First-principles data

* SrPd2BiP(110) surface (No. 107), d_slab = 6.6 Å: DFT-PBEsol D(E) averaged from about 0.2 eV below to about 0.2 eV above EF 0.399 states/eV per atom
* orthorhombic NiGe(100) surface (No. 62), d_slab = 5.4 Å: DFT-r2SCAN D(E) averaged from about 0.2 eV below to about 0.2 eV above EF 0.582 states/eV per atom
* B2 LuAu(110) surface, d_slab = 7.4 Å: DFT-r2SCAN (remark: doubtful) D(E) averaged from about 0.2 eV below to about 0.2 eV above EF 0.686 states/eV per atom
* Rh, (11-20) film, about 8 Å thick, with Mo for the outermost Rh: DFT-PBEsol D(E) averaged from about 0.2 eV below to about 0.2 eV above EF 1.747 states/eV per atom
* Zr3RuW2Si3 (No. 38): DFT-PBE D(E) averaged from about 0.2 eV below to about 0.2 eV above EF 0.561 states/eV per atom
* Mn2ZnS3 (Immm), (001) surface, 10.7 Å film: DFT-PBEsol (remark: not the ground state) D(E) averaged from about 0.2 eV below to about 0.2 eV above EF 0.483 states/eV per atom, spin polarization near EF -3.66 %, largest atomic spin magnetic moment 3.900 μB
* LaIrGe3(100) surface (No. 107), d_slab = 8.9 Å: DFT-r2SCAN D(E) averaged from about 0.2 eV below to about 0.2 eV above EF 0.418 states/eV per atom
* IrSi2(111) surface (No. 225), d_slab = 16.4 Å: DFT-PBEsol D(E) averaged from about 0.2 eV below to about 0.2 eV above EF 0.424 states/eV per atom
* hcp Cu: DFT-PBE D(E) averaged from about 0.2 eV below to about 0.2 eV above EF 0.333 states/eV per atom, average electron speed at the Fermi level 9.628 10⁵ m/s
* Ni3Sn(100) surface (No. 59), d_slab = 6.3 Å: DFT-PBEsol (remark: doubtful) D(E) averaged from about 0.2 eV below to about 0.2 eV above EF 1.129 states/eV per atom
* NaHg2(10-10) surface (No. 191), d_slab = 17.9 Å: DFT (LDA) D(E) averaged from about 0.2 eV below to about 0.2 eV above EF 0.387 states/eV per atom
* Janus PtSSe (No. 156), 2D slab, 5L: DFT (LDA) (remark: doubtful) D(E) averaged from about 0.2 eV below to about 0.2 eV above EF 0.171 states/eV per atom